Within RPBE ΔSCF on r²SCAN+rVV10 geometries, a surface Pd atom (bonded to 9 Pd, and to Hf of the adsorbate; level with the adsorbate-free surface's top heavy atom; one of 3 alike) beside intact adsorbed HfCl4 on bare Pd(111) (coverage 0.95 per nm²) (remark: its lab check passed, but had no case like this) is found to have a Pd 3d5/2 binding energy (referenced to the Fermi level, calibrated to one measured line) of 335.23 eV and a Pd 3d5/2 BE shift from the substrate signal of 0.14 eV.